Computed values

rhombohedral AlInGa2O6 [R3], mercury-on-aluminum substitution, 1 in 4 / HSE06 / theoretical widest gap near the Fermi level 2.657 eV / theoretical gap between filled and empty levels 0.000 eV / net spin moment of the cell 1 μB / largest spin moment on one atom 0.191 μB
orthorhombic FeNiB2 [Pmc21] / PBEsol / lattice constant a 3.039 Å / lattice constant b 3.902 Å / lattice constant c 5.179 Å / density 7.363 g/cm³ / mean distance to the nearest neighbour 1.950 Å / shortest distance between two atoms 1.835 Å
(101)-oriented tetragonal LaRu2P2 surface [I4/mmm], 11.3 Å film / PBEsol / surface energy 1.74 J/m²
chalcopyrite CuGaS2 [I-42d], neutral copper interstitial, 32-atom cell, from the pure elements / PBEsol / defect formation energy 2.37 eV
(11-20)-oriented rhombohedral Fe2Ni2AsP surface [R-3m], 7.4 Å film / PBEsol / work function 4.70 eV
(10-10)-oriented hexagonal AgCl surface [P63mc], 10.9 Å film / RPBE+D3 / ionization potential 6.34 eV [experiment: AgCl (Fm-3m): ionisation energy 7.55 eV (UPS)]
monoclinic Mg4Zn4TeSe7 [Pm] / PET-OMat-S+D3(BJ) (machine-learned potential) / bulk modulus 52 GPa
2H-PbI2 [P-3m1], freestanding sheet, 2 layers / r2SCAN+D3(BJ) / mean electron mass 0.27 electron masses
WMoS2Se2 [Cm], sheet, 1 layer / PBE+D3(BJ) / energy of formation -0.71 eV per atom
trigonal GeSi2 [P3m1], antimony-on-germanium substitution (site 1 of 4), 1 in 12 / PBEsol (remark: doubtful: it includes the strain energy of another functional's geometry) / substitution energy 0.99 eV
(110)-oriented tetragonal WGeSi surface [I4mm], 11.5 Å film / rev-vdW-DF2 / density of states within about 0.2 eV of the Fermi level 0.622 states/eV per atom
trigonal TaNbN [P3m1], neutral niobium-on-tantalum antisite defect, 27-atom cell, from the pure elements / PET-OMAD-S (machine-learned potential) / defect formation energy 0.03 eV
orthorhombic Ta2WReS8 [Pmm2], neutral vacancy on the tantalum sublattice (site 2 of 2), 24-atom cell / PBE+D3(BJ) / mean outward shift of the defect site's first shell of neighbours -0.053 Å / largest shift of a host atom 0.079 Å
orthorhombic SrSnS3 [Pnma], neutral tin-on-sulfur antisite defect (next to 1 Sn), 40-atom cell / r²SCAN / theoretical widest gap near the Fermi level 0.245 eV / theoretical gap between filled and empty levels 0.245 eV
monoclinic GeSiN2O [P21] / PBEsol / volume 12.9 Å³ per atom
monoclinic LaYTaNbO8 [C2] / MACE-MPA-0+D3(BJ) (machine-learned potential) / volume 13.2 Å³ per atom
CeNi2SiGe [I4mm] / PBE / energy of formation -0.74 eV per atom
L12 Pt3Mn [Pm-3m], (111) surface, 6.8 Å film / r²SCAN / work function 5.16 eV
(11-20)-oriented wurtzite GaSb surface [P63mc], 6.5 Å film / revPBE+D3(BJ) (remark: doubtful: it includes the strain energy of another functional's geometry) / surface energy 0.72 J/m²
cubic Cs2CdHgBr6 [Fm-3m] / PET-OMat-S (machine-learned potential) / volume 36.2 Å³ per atom
trigonal CdZnSSe [P3m1], chlorine-on-selenium substitution, 1 in 9 / r²SCAN / lattice constant a 4.045 Å / lattice constant c 6.819 Å / mean distance from the doped site to its 4 nearest neighbours 2.686 Å / change in volume per atom 0.714 %
(010)-oriented monoclinic ordered AlAs0.5Sb0.5 surface [Cm], 10.6 Å film / PBEsol / mean distance to the nearest neighbour 2.639 Å / distance between the film's outermost nuclei 8.621 Å / shortest distance between two atoms 2.536 Å
Ge5SiC2 [P3m1], (11-20) surface, 7.2 Å film / r2SCAN+D3(BJ) (remark: doubtful: it includes the strain energy of another functional's geometry) / surface energy 0.88 J/m²
(100)-oriented orthorhombic ScTaB2 surface [Pmn21], 7.8 Å film / PBEsol / theoretical band gap 0.00 eV